{"compound": "orthorhombic FrTl2NbSe2S2", "space_group": "Fmm2, #42", "method": "PBEsol+SOC", "remark": "doubtful: it includes the strain energy of another functional's geometry", "FrTl2NbS4–FrTl2NbSe4 mixing energy (I-42m endmembers as reference) [meV per atom]": -13.18}